First-principles data

ordered Sn0.75Ge0.25S2 (P1) by HSE (remark: doubtful: it includes the strain energy of another functional's geometry) → mixing enthalpy with respect to Pna21 SnS2 and Pna21 GeS2 -1.629 meV atom⁻¹